DFT results

SG4 run on MgAl2B6, (10-10) film, about 14 Å thick ({11-20} on the underlying hexagonal axes), with Ga for the outermost Al finished: D(E) averaged from about 0.2 eV below to about 0.2 eV above EF = 0.176 states/eV per atom
DFT-LDA run on HfTi3As2P2 (P3m1, #156), selenium on the phosphorus site (Se(P)) (next to 6 Ti), 1 in every 8 substituted finished: D(E) averaged from about 0.4 eV below to about 0.4 eV above EF = 0.397 states/eV per atom
SevenNet-l3i5 (machine-learned potential) run on Mg5Ga4Al4(100) (I4/m, #87), 7.7 Å thick finished: surface energy per unit area = 0.64 J/m²
HSE12s run on Hf2PtNiSi2(11-20) (R3m, #160), 10.4 Å thick finished: EA = 3.87 eV
rev-vdW-DF2 run on Mg3Pd2In (P4/mmm), (110) surface, 4.4 Å film finished: work function Φ = 3.95 eV
r2SCAN meta-GGA run on CaAg4P2 (P42/mnm), (001) surface, 6.1 Å film finished: surface energy per unit area = 0.86 J/m²
r2SCAN+SOC run on Cr2Fe (Fmmm, #69) finished: magnetic moment = 0.70 μB per atom
vdW-DF2 run on YHSe2 (P2_1/m, #11), two-dimensional crystal, 2 layers thick finished: ionization energy = 6.13 eV
DFT (PBEsol) run on YRhAl4Ge2 (R-3m), neutral Rh-on-Ge antisite, 32-atom cell finished: D(E) averaged from about 0.4 eV below to about 0.4 eV above EF = 0.320 states/eV per atom
r2SCAN meta-GGA run on TiMnGaC (P-6m2, #187) finished: unit cell dimension a = 2.992 Å, unit-cell parameter c = 12.73 Å
HSE06 hybrid DFT run on Pd3Cu2In (Cmmm, #65) (remark: doubtful: it includes the strain energy of another functional's geometry) finished: formation energy = -0.46 eV atom⁻¹
SevenNet-0 (machine-learned potential) run on Ag2ZnF5(010) (Cmcm, #63), 10.8 Å thick finished: surface energy per unit area = 0.15 J/m²
PET-OMat-S (machine-learned potential) run on In2GaAl3P6 (P3m1, #156), neutral phosphorus monovacancy (V(P)) (site 1 of 6), 36-atom supercell, referenced to the pure elements finished: formation enthalpy = 1.84 eV
HSE06 hybrid DFT run on CoPt4, thin (10-11)-oriented layer, t_film ≈ 7 Å, surface ∥ parent {733}_cubic (remark: doubtful) finished: work function Φ = 5.35 eV
HSE06 hybrid DFT run on SrCaAg (C2/m), (010) surface, 8.7 Å film finished: work function Φ = 2.75 eV
DFT (PBEsol) run on YbAu2Si2 (I4/mmm), (100) surface, 4.3 Å film (remark: doubtful) finished: D(E) averaged from about 0.2 eV below to about 0.2 eV above EF = 1.493 states/eV per atom